| crystal | space group | functional | elastic constant C33 [GPa] | elastic constant C44 [GPa] | elastic constant C66 [GPa] | expt. |
|---|---|---|---|---|---|---|
| uvarovite (Cr2Ca3Si3O12) | - | r2SCAN | 313 | 86.4 | 86.4 | C44 84 GPa (uvarovite, garnet, single crystal, 298 K) |
| hexagonal magnesium diboride | - | r2SCAN+D4 | 286 | 78.9 | 202 | - |
| RTP (rubidium titanyl phosphate) | - | LDA | 183 | 58.3 | 46.7 | - |
| α-iron | - | r2SCANh | 212 | 94.2 | 94.2 | C44 118 GPa (cubic, single crystal, 298 K, adiabatic) |
| mullite-type PbAlO4B | - | vdW-DF2 | 139 | 75.9 | 47.0 | - |
| cubic BaTiO3 | Pm-3m | HSE06 | 321 | 138 | 138 | C44 119 GPa (cubic) |
| BaTiSi3O9 | P-6c2 | optB86b-vdW | 211 | 54.5 | 59.3 | - |
| α-AgGaO2 | R-3m | r2SCAN+rVV10 | 465 | 12.2 | 85.3 | - |
| PdH | Fm-3m | OFR2 | 222 | 61.2 | 61.2 | - |
| Bi2PbS4 | Pnma | MS2 | 72.0 | 37.9 | 22.9 | - |
| NaCl-type potassium iodide | - | BEEF-vdW | 27.0 | 4.1 | 4.1 | C44 3.7 GPa (cubic, single crystal, 298 K) |
| orthorhombic perovskite OsNaO3 | - | PBE | 254 | 67.2 | 70.8 | - |